DFT results

OSiO* → SiO* + O* on Al/Ni-terminated NiAl(110) was studied in rev-vdW-DF2, where its Si–O distance in the transition state, breaking bond equals 2.38 Å, its magnitude of the TS imaginary frequency with the slab atoms held fixed equals 78 cm^-1, its net charge on the adsorbate at the saddle point (Bader partitioning) equals -1.89 e and its zero-point vibrational energy correction to the forward reaction barrier equals -0.05 eV.

the dissociation of adsorbed OSiO into adsorbed SiO and O on Ru(10-15) was studied in rev-vdW-DF2, where its Si–O distance in the transition state, breaking bond equals 2.51 Å, its magnitude of the TS imaginary frequency with the slab atoms held fixed equals 183 cm^-1, its net charge on the adsorbate at the saddle point (Bader partitioning) equals -0.73 e and its zero-point vibrational energy correction to the forward reaction barrier equals -0.03 eV.